DFT results

When a neutral missing Ge atom (v_Ge) (site 1 of 10) in rhombohedral Ge₅Si₂ (R3m, #160) (cell size N_atoms = 42) is calculated with DFT-r2SCAN, the mean outward NN displacement Δr around the defect is -0.350 Å and the greatest distance moved by any host atom is 0.395 Å. When a neutral Zr vacancy in Zr2TiC3 (I4/mmm) (30-atom cell) is calculated with DFT-r2SCAN, the mean outward NN displacement Δr around the defect is 0.098 Å and the greatest distance moved by any host atom is 0.181 Å. When a neutral Te vacancy in TiTe (P4/nmm) (32-atom cell) is calculated with r2SCAN+D3(BJ), the mean outward NN displacement Δr around the defect is -0.029 Å and the greatest distance moved by any host atom is 0.110 Å. When a neutral missing Sc atom (v_Sc) (site 1 of 3) in trigonal GaRh₃Sc₂ (P3̄m1, #164) (cell size N_atoms = 36) is calculated with DFT-r2SCAN, the mean outward NN displacement Δr around the defect is 0.030 Å and the greatest distance moved by any host atom is 0.109 Å. We ran DFT-r2SCAN on a neutral Ga vacancy (site 3 of 4) in Ga8PAs7 (Cmm2) (32-atom cell) and found that its mean outward NN displacement Δr around the defect is -0.172 Å and its greatest distance moved by any host atom is 0.223 Å. We ran DFT-r2SCAN on a neutral missing Sb atom (v_Sb) (site 1 of 2) in hexagonal ScSb (P6₃/mmc, #194) (cell size N_atoms = 32) and found that its mean outward NN displacement Δr around the defect is 0.018 Å and its greatest distance moved by any host atom is 0.035 Å. We ran DFT-r2SCAN on a neutral Ge antisite on the Si site (Ge_Si) (next to 5 Pt, 2 Si and 1 Ti) in monoclinic Pt₃TiSi₃Ge (Pm, #6) (cell size N_atoms = 32) and found that its mean outward NN displacement Δr around the defect is 0.052 Å and its greatest distance moved by any host atom is 0.101 Å. When a neutral Ga-on-B antisite (site 1 of 5) in Ga2B5P6Sb (R3m) (42-atom cell) is calculated with DFT-r2SCAN, the mean outward NN displacement Δr around the defect is 0.244 Å and the greatest distance moved by any host atom is 0.261 Å. We ran DFT-r2SCAN on a neutral missing Ge atom (v_Ge) in tetragonal AlCo₂Ge (P4/mmm, #123) (cell size N_atoms = 32) and found that its mean outward NN displacement Δr around the defect is -0.001 Å and its greatest distance moved by any host atom is 0.109 Å. When a neutral Au antisite on the In site (Au_In) in trigonal In₃AuCa₃Ge₂ (P31m, #157) (cell size N_atoms = 27) is calculated with DFT-r2SCAN, the mean outward NN displacement Δr around the defect is -0.037 Å and the greatest distance moved by any host atom is 0.128 Å. When a neutral F vacancy (site 1 of 3) in TiAgF6 (P-1) (32-atom cell) is calculated with DFT-r2SCAN, the mean outward NN displacement Δr around the defect is 0.093 Å and the greatest distance moved by any host atom is 2.161 Å. When a neutral Mo-on-Nb antisite in Ti2NbMo5 (I4/mmm) (32-atom cell) is calculated with DFT-r2SCAN, the mean outward NN displacement Δr around the defect is -0.026 Å and the greatest distance moved by any host atom is 0.026 Å. When a neutral In antisite on the La site (In_La) (site 2 of 2) in tetragonal In₁₂La₃Ca (P4/mmm, #123) (cell size N_atoms = 32) is calculated with DFT-PBEsol, the mean outward NN displacement Δr around the defect is -0.033 Å and the greatest distance moved by any host atom is 0.084 Å. When a neutral Sc antisite on the Si site (Sc_Si) in triclinic Sc₆Si₂Te₃Se (P1̄, #2) (cell size N_atoms = 36) is calculated with DFT-r2SCAN (remark: doubtful: the cell, or its vacuum, may be too small for this result), the mean outward NN displacement Δr around the defect is 0.200 Å and the greatest distance moved by any host atom is 1.001 Å. When a neutral As antisite on the Ru site (As_Ru) (next to 2 As and 4 P) in monoclinic RuAsP (P2/m, #10) (cell size N_atoms = 24) is calculated with DFT-r2SCAN, the mean outward NN displacement Δr around the defect is 0.124 Å and the greatest distance moved by any host atom is 0.143 Å. We ran DFT-r2SCAN on a neutral vanadium antisite on the Ir site (next to 8 Ir, 2 Rh and 2 V) in tetragonal RhIr₆V (P4/mmm, #123) (cell size N_atoms = 32) and found that its mean outward NN displacement Δr around the defect is -0.020 Å and its greatest distance moved by any host atom is 0.062 Å.